First-principles data

orthorhombic SrCaRu2O6 (Pmc2_1) by DFT (r2SCAN) -> ρ_calc 6.01 g/cm3, decomposition energy (negative if stable) 10 meV/atom, atomization energy per atom 5.40 eV/atom, density of states at the Fermi level 0.29 per eV per atom
monoclinic CuMnO2 (C2/c) by r2SCAN+U -> ρ_calc 5.48 g/cm3 [experimental value: CuMnO2 (crednerite, C2/m): density = 5.34 g/cm³]
tetragonal tantalum oxytribromide (P4_2/mnm) by r2SCAN+rVV10 -> ρ_calc 5.63 g/cm3, decomposition energy (negative if stable) -8 meV/atom, atomization energy per atom 4.78 eV/atom
SbO2F (Pnnm) by r2SCAN+rVV10 -> ρ_calc 5.80 g/cm3, atomization energy per atom 4.10 eV/atom
cubic UNi2Sn (Fm-3m) by DFT (r2SCAN) -> ρ_calc 11.54 g/cm3, decomposition energy (negative if stable) 45 meV/atom, atomization energy per atom 4.77 eV/atom, density of states at the Fermi level 1.26 per eV per atom
monoclinic ZnGe5As2 (P2) by r2SCAN+rVV10 -> ρ_calc 5.34 g/cm3, decomposition energy (negative if stable) 16 meV/atom, atomization energy per atom 3.61 eV/atom
rhombohedral RbPbO2 (R-3m) by DFT (r2SCAN) -> ρ_calc 7.40 g/cm3, decomposition energy (negative if stable) 146 meV/atom, atomization energy per atom 3.50 eV/atom, density of states at the Fermi level 0.51 per eV per atom
trigonal NaLiMnS2 (P3m1) by DFT (PBE) -> ρ_calc 2.61 g/cm3, decomposition energy (negative if stable) 1 meV/atom, atomization energy per atom 3.56 eV/atom